trigonal LaIn2N3 (#164)
functional: r²SCAN+rVV10+SOC
incompressibility: 159 GPa

orthorhombic MgPb2S3 (#31)
functional: PET-OMAD-S (machine-learned potential)
incompressibility: 41 GPa

rhombohedral ordered Mg0.5Zn0.5O (#166)
functional: MACE-MPA-0 (machine-learned potential)
incompressibility: 161 GPa

cubic CaF2
functional: DFT-PBE
incompressibility: 79 GPa
experiment: bulk modulus = 83 GPa (fluorite)